Simulation summary

Formula & Case & Method & Shortest Co-H distance [Å] \\
\hline
Co adatom on free-standing h-BN monolayer containing a four-atom nanopore (one N and its three nearest neighbours) with one H attached to each of its 6 rim atoms & transition state for permeation through the layer & r²SCAN+rVV10 & 2.01 \\